Simulation summary

Calculations on Li2PbSn in F-43m, No. 216 with sX-LDA yield a density of states within about 0.2 eV of the Fermi level of 0.354 states/eV per atom and a mean Fermi velocity of 6.769 10⁵ m/s. With HSE, we obtain for Lu in P6_3/mmc, No. 194 (+0.75% uniaxial deformation along [11-20]) a density of states within about 0.2 eV of the Fermi level of 1.551 states/eV per atom, a mean Fermi velocity of 3.167 10⁵ m/s, an energy relative to the unstrained cell of 0.301 meV/atom and a uniaxial stress, positive in tension of 0.449 GPa.